{"compound": "glassy InGaZnO4", "system": "O atom (bonded to 2 In, 1 Ga and 1 Zn; 2.97 Å from the defect) at an O vacancy holding two H (charge 0; as one H on metal and a hydroxyl; the missing O was bonded to 3 In; nearest metals In at 2.0 Å, In at 2.1 Å, In at 2.3 Å, Zn at 3.0 Å and Zn at 3.2 Å)", "method": "r2SCAN", "remark": "such values missed their lab check; a learned potential made the glass; it may ionize in a larger cell; includes a lasting rearrangement of the glass", "¹⁷O quadrupolar coupling constant C_Q [MHz]": -1.78, "quadrupolar asymmetry": 0.21}
{"compound": "OH adsorbed on α-cristobalite SiO2(101) with 4.9 F per nm²", "system": "coverage 0.61 per nm², intact", "method": "ωB97M-V//r2SCAN+rVV10", "remark": "not checked against measurements", "adsorption energy, defined as E(adsorbate/surface) − E(surface) − E(free adsorbate) [eV]": -0.23}